Calculations on Ta2PdS6 [C2/m] with r2SCAN+rVV10 yield a plasma frequency of 0.80 eV, a rms Fermi velocity of 2.56 ×10⁵ m/s, a resistivity times mean free path of 228 ×10⁻¹⁶ Ω m², a lowest plasma frequency of 0.16 eV, a highest plasma frequency of 1.30 eV and a resistivity times mean free path along best axis of 91.8 ×10⁻¹⁶ Ω m².
With r2SCAN, we obtain for Ga$_3$Pt$_4$CrSr$_2$ [P$\bar{4}$m2] a plasma frequency of 2.57 eV, a rms Fermi velocity of 3.17 ×10⁵ m/s, a resistivity times mean free path of 26.2 ×10⁻¹⁶ Ω m², a lowest plasma frequency of 2.47 eV, a highest plasma frequency of 2.62 eV and a resistivity times mean free path along best axis of 23.7 ×10⁻¹⁶ Ω m².
Calculations on NiCa$_3$P$_4$ [Immm] with r2SCAN yield a plasma frequency of 1.40 eV, a rms Fermi velocity of 2.62 ×10⁵ m/s, a resistivity times mean free path of 72.1 ×10⁻¹⁶ Ω m², a lowest plasma frequency of 0.77 eV, a highest plasma frequency of 1.92 eV and a resistivity times mean free path along best axis of 44.8 ×10⁻¹⁶ Ω m².
Calculations on Pt$_2$ZnO$_6$ [P$\bar{3}$1m] with r2SCAN yield a plasma frequency of 1.55 eV, a rms Fermi velocity of 1.75 ×10⁵ m/s, a resistivity times mean free path of 37.3 ×10⁻¹⁶ Ω m², a lowest plasma frequency of 1.32 eV, a highest plasma frequency of 1.92 eV and a resistivity times mean free path along best axis of 24.2 ×10⁻¹⁶ Ω m².
Calculations on Fe$_3$ScSi$_2$ [P6/mmm] with r2SCAN yield a plasma frequency of 1.58 eV, a rms Fermi velocity of 2.85 ×10⁵ m/s, a resistivity times mean free path of 59.0 ×10⁻¹⁶ Ω m², a lowest plasma frequency of 1.41 eV, a highest plasma frequency of 1.88 eV and a resistivity times mean free path along best axis of 48.1 ×10⁻¹⁶ Ω m².
Calculations on BaTi3Bi4 [Fmmm] with r2SCAN+rVV10 yield a plasma frequency of 2.31 eV, a rms Fermi velocity of 4.03 ×10⁵ m/s, a resistivity times mean free path of 37.2 ×10⁻¹⁶ Ω m², a lowest plasma frequency of 0.49 eV, a highest plasma frequency of 2.83 eV and a resistivity times mean free path along best axis of 25.1 ×10⁻¹⁶ Ω m².
With r2SCAN, we obtain for Zn$_9$Cu$_4$Ba [I4/mcm] a plasma frequency of 4.15 eV, a rms Fermi velocity of 4.96 ×10⁵ m/s, a resistivity times mean free path of 15.5 ×10⁻¹⁶ Ω m², a lowest plasma frequency of 3.91 eV, a highest plasma frequency of 4.26 eV and a resistivity times mean free path along best axis of 15.2 ×10⁻¹⁶ Ω m².
With r2SCAN, we obtain for GaZnCu [F$\bar{4}$3m] a plasma frequency of 9.55 eV, a rms Fermi velocity of 13.2 ×10⁵ m/s and a resistivity times mean free path of 7.23 ×10⁻¹⁶ Ω m².
Calculations on Ga$_2$In$_2$Ba$_3$ [Immm] with r2SCAN yield a plasma frequency of 0.52 eV, a rms Fermi velocity of 1.71 ×10⁵ m/s, a resistivity times mean free path of 332 ×10⁻¹⁶ Ω m², a lowest plasma frequency of 0.38 eV, a highest plasma frequency of 0.63 eV and a resistivity times mean free path along best axis of 240 ×10⁻¹⁶ Ω m².
Calculations on ZnRh$_2$Zr [P4/mmm] with r2SCAN yield a plasma frequency of 3.18 eV, a rms Fermi velocity of 6.32 ×10⁵ m/s, a resistivity times mean free path of 32.1 ×10⁻¹⁶ Ω m², a lowest plasma frequency of 3.11 eV, a highest plasma frequency of 3.33 eV and a resistivity times mean free path along best axis of 27.7 ×10⁻¹⁶ Ω m².
Calculations on Rh$_3$ScY$_2$ [P4/mmm] with r2SCAN yield a plasma frequency of 4.62 eV, a rms Fermi velocity of 6.29 ×10⁵ m/s, a resistivity times mean free path of 15.6 ×10⁻¹⁶ Ω m², a lowest plasma frequency of 4.45 eV, a highest plasma frequency of 4.95 eV and a resistivity times mean free path along best axis of 13.9 ×10⁻¹⁶ Ω m².
Calculations on ScHf2Ni3 [P4/mmm] with r2SCAN yield a plasma frequency of 4.75 eV, a rms Fermi velocity of 4.62 ×10⁵ m/s, a resistivity times mean free path of 10.7 ×10⁻¹⁶ Ω m², a lowest plasma frequency of 2.86 eV, a highest plasma frequency of 5.45 eV and a resistivity times mean free path along best axis of 8.28 ×10⁻¹⁶ Ω m².
Calculations on Ag$_3$Pt$_2$La$_2$ [C2/m] with r2SCAN yield a plasma frequency of 3.67 eV, a rms Fermi velocity of 5.15 ×10⁵ m/s, a resistivity times mean free path of 19.9 ×10⁻¹⁶ Ω m², a lowest plasma frequency of 2.93 eV, a highest plasma frequency of 4.17 eV and a resistivity times mean free path along best axis of 15.6 ×10⁻¹⁶ Ω m².
With r2SCAN, we obtain for Pd$_3$MgSr$_2$As$_4$ [P$\bar{4}$m2] a plasma frequency of 3.55 eV, a rms Fermi velocity of 5.89 ×10⁵ m/s, a resistivity times mean free path of 23.7 ×10⁻¹⁶ Ω m², a lowest plasma frequency of 2.16 eV, a highest plasma frequency of 4.07 eV and a resistivity times mean free path along best axis of 18.2 ×10⁻¹⁶ Ω m².
With r2SCAN, we obtain for AlAuSc [P$\bar{6}$2m] a plasma frequency of 3.88 eV, a rms Fermi velocity of 5.34 ×10⁵ m/s, a resistivity times mean free path of 17.9 ×10⁻¹⁶ Ω m², a lowest plasma frequency of 2.51 eV, a highest plasma frequency of 5.71 eV and a resistivity times mean free path along best axis of 8.29 ×10⁻¹⁶ Ω m².
With r2SCAN, we obtain for In$_4$Ag$_3$PtBa$_2$ [P$\bar{4}$m2] a plasma frequency of 4.42 eV, a rms Fermi velocity of 5.93 ×10⁵ m/s, a resistivity times mean free path of 16.0 ×10⁻¹⁶ Ω m², a lowest plasma frequency of 3.36 eV, a highest plasma frequency of 4.87 eV and a resistivity times mean free path along best axis of 13.2 ×10⁻¹⁶ Ω m².
Calculations on TlSr$_2$N [Cmcm] with r2SCAN+rVV10 yield a plasma frequency of 2.73 eV, a rms Fermi velocity of 4.33 ×10⁵ m/s, a resistivity times mean free path of 30.8 ×10⁻¹⁶ Ω m², a lowest plasma frequency of 0.83 eV, a highest plasma frequency of 3.91 eV and a resistivity times mean free path along best axis of 16.2 ×10⁻¹⁶ Ω m².
Calculations on ordered W$_{1.5}$Mo$_{1.5}$Al [R32] with r2SCAN yield a plasma frequency of 4.27 eV, a rms Fermi velocity of 4.81 ×10⁵ m/s, a resistivity times mean free path of 13.7 ×10⁻¹⁶ Ω m², a lowest plasma frequency of 4.27 eV, a highest plasma frequency of 4.28 eV and a resistivity times mean free path along best axis of 13.6 ×10⁻¹⁶ Ω m².
Calculations on NbHg$_3$F$_6$ [P$\bar{3}$1m] with r2SCAN+rVV10 yield a plasma frequency of 5.82 eV, a rms Fermi velocity of 16.6 ×10⁵ m/s, a resistivity times mean free path of 24.0 ×10⁻¹⁶ Ω m², a lowest plasma frequency of 0.12 eV, a highest plasma frequency of 7.13 eV and a resistivity times mean free path along best axis of 16.0 ×10⁻¹⁶ Ω m².
Calculations on Pt$_6$CoNb [C2/m] with r2SCAN yield a plasma frequency of 3.41 eV, a rms Fermi velocity of 3.20 ×10⁵ m/s, a resistivity times mean free path of 15.7 ×10⁻¹⁶ Ω m², a lowest plasma frequency of 3.31 eV, a highest plasma frequency of 3.56 eV and a resistivity times mean free path along best axis of 14.6 ×10⁻¹⁶ Ω m².
Calculations on RhCrV$_6$ [Cmmm] with r2SCAN yield a plasma frequency of 4.02 eV, a rms Fermi velocity of 3.45 ×10⁵ m/s, a resistivity times mean free path of 11.6 ×10⁻¹⁶ Ω m², a lowest plasma frequency of 3.85 eV, a highest plasma frequency of 4.15 eV and a resistivity times mean free path along best axis of 10.9 ×10⁻¹⁶ Ω m².
With r2SCAN, we obtain for SrPd2Sb2 [P21/m] a plasma frequency of 3.85 eV, a rms Fermi velocity of 5.57 ×10⁵ m/s, a resistivity times mean free path of 20.1 ×10⁻¹⁶ Ω m², a lowest plasma frequency of 2.39 eV, a highest plasma frequency of 4.41 eV and a resistivity times mean free path along best axis of 15.7 ×10⁻¹⁶ Ω m².
Calculations on Zn$_5$Y [P6/mmm] with r2SCAN yield a plasma frequency of 5.31 eV, a rms Fermi velocity of 7.89 ×10⁵ m/s, a resistivity times mean free path of 14.2 ×10⁻¹⁶ Ω m², a lowest plasma frequency of 5.08 eV, a highest plasma frequency of 5.75 eV and a resistivity times mean free path along best axis of 13.0 ×10⁻¹⁶ Ω m².
With r2SCAN, we obtain for La3IrZn [Fmmm] a plasma frequency of 2.63 eV, a rms Fermi velocity of 2.89 ×10⁵ m/s, a resistivity times mean free path of 22.6 ×10⁻¹⁶ Ω m², a lowest plasma frequency of 2.39 eV, a highest plasma frequency of 2.93 eV and a resistivity times mean free path along best axis of 19.7 ×10⁻¹⁶ Ω m².
With r2SCAN, we obtain for Ca2MgAg4Al3 [P-4m2] a plasma frequency of 5.66 eV, a rms Fermi velocity of 7.54 ×10⁵ m/s, a resistivity times mean free path of 12.1 ×10⁻¹⁶ Ω m², a lowest plasma frequency of 4.98 eV, a highest plasma frequency of 5.96 eV and a resistivity times mean free path along best axis of 10.6 ×10⁻¹⁶ Ω m².
Calculations on TlMg$_2$ [P$\bar{6}$2m] with r2SCAN yield a plasma frequency of 5.21 eV, a rms Fermi velocity of 8.42 ×10⁵ m/s, a resistivity times mean free path of 16.6 ×10⁻¹⁶ Ω m², a lowest plasma frequency of 4.19 eV, a highest plasma frequency of 6.81 eV and a resistivity times mean free path along best axis of 11.1 ×10⁻¹⁶ Ω m².
Calculations on Mo$_2$La$_2$Si$_2$C [C2/m] with r2SCAN yield a plasma frequency of 1.79 eV, a rms Fermi velocity of 3.42 ×10⁵ m/s, a resistivity times mean free path of 59.5 ×10⁻¹⁶ Ω m², a lowest plasma frequency of 1.40 eV, a highest plasma frequency of 2.12 eV and a resistivity times mean free path along best axis of 44.7 ×10⁻¹⁶ Ω m².
With r2SCAN+rVV10, we obtain for La$_4$GeAs$_2$ [I$\bar{4}$2d] a plasma frequency of 2.02 eV, a rms Fermi velocity of 2.05 ×10⁵ m/s, a resistivity times mean free path of 26.9 ×10⁻¹⁶ Ω m², a lowest plasma frequency of 1.97 eV, a highest plasma frequency of 2.12 eV and a resistivity times mean free path along best axis of 26.1 ×10⁻¹⁶ Ω m².
Calculations on AuHf$_4$Sb [C2/m] with r2SCAN yield a plasma frequency of 3.59 eV, a rms Fermi velocity of 4.53 ×10⁵ m/s, a resistivity times mean free path of 18.7 ×10⁻¹⁶ Ω m², a lowest plasma frequency of 2.66 eV, a highest plasma frequency of 4.28 eV and a resistivity times mean free path along best axis of 13.6 ×10⁻¹⁶ Ω m².
Calculations on TiCo6Ge6 [P6/mmm] with r2SCAN yield a plasma frequency of 2.63 eV, a rms Fermi velocity of 2.90 ×10⁵ m/s, a resistivity times mean free path of 22.9 ×10⁻¹⁶ Ω m², a lowest plasma frequency of 1.78 eV, a highest plasma frequency of 3.80 eV and a resistivity times mean free path along best axis of 11.6 ×10⁻¹⁶ Ω m².
With r2SCAN, we obtain for GaZnSc$_4$ [C2/m] a plasma frequency of 2.45 eV, a rms Fermi velocity of 3.08 ×10⁵ m/s, a resistivity times mean free path of 27.3 ×10⁻¹⁶ Ω m², a lowest plasma frequency of 0.89 eV, a highest plasma frequency of 3.23 eV and a resistivity times mean free path along best axis of 16.8 ×10⁻¹⁶ Ω m².
With r2SCAN, we obtain for AgRh$_2$Zr$_2$ [P4/mbm] a plasma frequency of 3.54 eV, a rms Fermi velocity of 3.85 ×10⁵ m/s, a resistivity times mean free path of 16.3 ×10⁻¹⁶ Ω m², a lowest plasma frequency of 2.70 eV, a highest plasma frequency of 3.89 eV and a resistivity times mean free path along best axis of 14.0 ×10⁻¹⁶ Ω m².